First-principles data

[HSE06] PdNiCa2 (space group Fm-3m) (remark: doubtful: a missing or small moment may come from starting with too little spin, or none): density of states within about 0.2 eV of the Fermi level = 0.344 states/eV per atom, mean Fermi velocity = 6.029 10⁵ m/s
[LDA] Bi2Fe (space group I4/mcm): density of states within about 0.2 eV of the Fermi level = 1.041 states/eV per atom, spin polarisation near the Fermi level = -54.43 %, largest spin moment on one atom = 2.129 μB
[optB86b-vdW] Zr3AuAl3Si2 (space group P-62m): density of states within about 0.2 eV of the Fermi level = 0.596 states/eV per atom
[PBEsol] Ti3MoGa2 (space group P4/mmm): density of states within about 0.2 eV of the Fermi level = 0.572 states/eV per atom, shear modulus (Hill average) = 51.57 GPa, Young's modulus (Hill average) = 138.1 GPa, elastic constant C11 = 198.3 GPa, elastic constant C12 = 140.9 GPa, elastic constant C13 = 103.5 GPa
[AM05] RhZrMg (space group P4/nmm): density of states within about 0.2 eV of the Fermi level = 0.546 states/eV per atom
[optPBE-vdW] TaO (space group P4/nmm), -1.2% uniaxial strain along [001]: density of states within about 0.2 eV of the Fermi level = 0.633 states/eV per atom, mean Fermi velocity = 4.102 10⁵ m/s
[PBEsol] antiperovskite InLa3O (space group Pm-3m), ε_[110] = +2.25%, uniaxial: density of states within about 0.2 eV of the Fermi level = 0.626 states/eV per atom, energy relative to the unstrained cell = 3.878 meV/atom, uniaxial stress, positive in tension = 2.120 GPa
[r2SCAN] Ba2ScTiO6 (space group Fm-3m), on the lattice of Ba2ScSnO6: density of states within about 0.2 eV of the Fermi level = 0.677 states/eV per atom
[LDA] Sn2Cu2Ca (space group C2/m): density of states within about 0.2 eV of the Fermi level = 0.368 states/eV per atom
[TASK] InBa5 (space group P4/mmm), -2.4% (100) biaxial strain: density of states within about 0.2 eV of the Fermi level = 1.068 states/eV per atom
[PBEsol] ZnBa2Si (space group R3m): density of states within about 0.2 eV of the Fermi level = 0.782 states/eV per atom, mean Fermi velocity = 2.549 10⁵ m/s, shear modulus (Hill average) = 10.67 GPa, Young's modulus (Hill average) = 27.50 GPa, elastic constant C11 = 64.90 GPa, elastic constant C12 = 13.14 GPa
[PBEsol] FeGaCu2Te4 (space group I-4): density of states within about 0.2 eV of the Fermi level = 0.635 states/eV per atom, spin polarisation near the Fermi level = -23.48 %, largest spin moment on one atom = 2.846 μB
[MS0] W4V2CN (space group P-3m1): density of states within about 0.2 eV of the Fermi level = 0.767 states/eV per atom
[BLYP] Mo2TiSiC4 (space group P3m1): density of states within about 0.2 eV of the Fermi level = 0.385 states/eV per atom
[r2SCAN] CoCuIn2 (space group Imm2): density of states within about 0.2 eV of the Fermi level = 0.397 states/eV per atom, mean Fermi velocity = 5.187 10⁵ m/s, spin polarisation near the Fermi level = -24.90 %, largest spin moment on one atom = 1.402 μB
[HSE06] Pd2MgSr (space group R-3m): density of states within about 0.2 eV of the Fermi level = 0.318 states/eV per atom, mean Fermi velocity = 7.666 10⁵ m/s, shear modulus (Hill average) = 23.03 GPa, Young's modulus (Hill average) = 59.07 GPa, elastic constant C11 = 91.04 GPa, elastic constant C12 = 37.09 GPa
[GW (G₀W₀@PBE)] NbS (space group P-6m2): density of states within about 0.2 eV of the Fermi level = 0.609 states/eV per atom, mean Fermi velocity = 6.064 10⁵ m/s
[optB86b-vdW] GaAgMg6 (space group I4/mmm): density of states within about 0.2 eV of the Fermi level = 0.349 states/eV per atom
[PBEsol] GaSc2P (space group Cmcm), +0.5% (001) biaxial strain: density of states within about 0.2 eV of the Fermi level = 0.478 states/eV per atom, energy relative to the unstrained cell = 0.529 meV/atom, mean in-plane stress, positive in tension = 0.807 GPa
[HSEsol+SOC] RuTa3 (space group Pm-3n), fixed Mo3Ru cell: density of states within about 0.2 eV of the Fermi level = 0.449 states/eV per atom
[BEEF-vdW] Mo4NbSi (space group Amm2), ε_[001] = +2%, uniaxial: density of states within about 0.2 eV of the Fermi level = 0.852 states/eV per atom, energy relative to the unstrained cell = 3.933 meV/atom, uniaxial stress, positive in tension = 4.205 GPa
[r2SCAN] Ag3Cd2 (space group Immm), ε_[001] = -4.5%, uniaxial: density of states within about 0.2 eV of the Fermi level = 0.268 states/eV per atom, energy relative to the unstrained cell = 10.17 meV/atom, uniaxial stress, positive in tension = -4.160 GPa
[PBEsol] CuPdRb2F6 (space group Fm-3m), fixed Rb2PdAgF6 cell (remark: doubtful: the cells may be in different spin or electronic states, so their differences needn't come from the stated change): density of states within about 0.2 eV of the Fermi level = 0.258 states/eV per atom
[HSE06] Al2Hf3B4 (space group R32), uniaxial strain ∥ [1-100]: +1.6%, transverse dimensions constant: density of states within about 0.2 eV of the Fermi level = 0.113 states/eV per atom, energy relative to the unstrained cell = 3.556 meV/atom, uniaxial stress, positive in tension = 5.686 GPa